First-principles data

B1WC gives rhombohedral FrRb₂Ag₃P₂ in R-3m, #166 a calculated Eg^dir of 2.112 eV.
Measurements on unstrained ZnTe (cubic, F-43m) find a band gap of 2.26 eV (300 K). SCAN+rVV10 gives cubic ZnTe in F-43m, #216 (+4.5% [001]/[110] shear strain) a calculated Eg^dir of 1.484 eV.